Simulation summary

Task: estimate the PET-MAD-S 1.6 (machine-learned potential) result for Ir3Te5Se in Cm (+0.8% biaxial strain in the (010) plane).
Answer: energy relative to the unstrained cell 1.500 meV/atom and mean in-plane stress, positive in tension 1.287 GPa